DFT results

1. one Br atom on free-standing graphene with a divacancy whose 4 rim atoms are replaced by N and O in turn: RPBE-D3(0) on r2SCAN+rVV10 geometries (remark: r2SCAN+rVV10 missed the one such barrier measured; bonds of the sheet break open; the atom probably desorbs more easily than it passes; partly strain, at r2SCAN+rVV10's lattice constant) ΔE‡ for passage through the sheet (from the landing site) 2.97 eV